According to r²SCAN, the L12 Al3Sc(111) / 4 atomic planes of Mo2N (fcc metal with ordered N in half of its octahedral holes)(001) / L12 Al3Sc(111) junction (listed from the bottom up, matched at 3:5:3 surface cells, strained by up to 2.6%, close-packed rows parallel, the two leads twinned) (remark: an idealized interface) has an interlayer spacing (between the Mo2N and the upper Al3Sc) of 2.40 Å, a shortest N-Al distance (between the Mo2N and the upper Al3Sc) of 2.04 Å, a shortest N-Sc distance (between the Mo2N and the upper Al3Sc) of 2.28 Å, a shortest Mo-Al distance (between the Mo2N and the upper Al3Sc) of 2.67 Å and a shortest Mo-Sc distance (between the Mo2N and the upper Al3Sc) of 2.93 Å.